DFT results

[r²SCAN+D3(BJ)] ZrVI₆ in P3̄1m, Br on the I site, 1/18 substitution (remark: not the ground state): substitutional energy = -0.51 eV
[PBEsol] LaYO₃ in Pmn2₁: cell volume per atom = 14.0 A^3/atom
[HSE06] Au₃Ag₂Sn₃(101̄1) in P6₃/mcm, film 11.2 angstroms in thickness: D(E) averaged from about 0.2 eV below to about 0.2 eV above E_F = 0.272 states/eV per atom
[PBEsol] CaPtGe in Imm2: bulk modulus K = 99 GPa
[PBEsol] MgScPtCu in F4̄3m, Ga on the Pt site, 1/8 substitution: D(E) averaged from about 0.4 eV below to about 0.4 eV above E_F = 0.514 states/eV per atom
[r²SCAN+SOC] YRuCo2Ga4 in R-3m, Sn substituting for Ga (13-fold site), 1 in 16 (remark: doubtful: it includes the strain energy of another functional's geometry): substitutional energy = 0.88 eV
[r2SCAN] Ti₂PdN(112̄0) in R3̄m, film 4.4 angstroms in thickness: D(E) averaged from about 0.2 eV below to about 0.2 eV above E_F = 0.741 states/eV per atom
[optB88-vdW] HfSnS₂Te₂ in P3̄m1 (remark: doubtful): D(E) averaged from about 0.4 eV below to about 0.4 eV above E_F = 0.243 states/eV per atom